DFT results

crystal & system & functional & remark & Cu-N distance in the transition state (breaking bond) [Å] & net Bader charge on the adsorbate in the transition state [e] & zero-point correction to the forward barrier [eV] \\
\hline
reaction Cu(iPr-amd)* → Cu* + iPr-amd* on Al-terminated θ-CuAl2(001) & iPr-amd: N,N'-diisopropylacetamidinate & rev-vdW-DF2 & the saddle has no imaginary mode on a rigid slab & 2.91 & -1.75 & -0.01 \\
reaction Cu(Me-amd)* → Cu* + Me-amd* on Cu(111) & Me-amd: N,N'-dimethylacetamidinate & rev-vdW-DF2 & the saddle has no imaginary mode on a rigid slab & 2.87 & -0.44 & -0.02 \\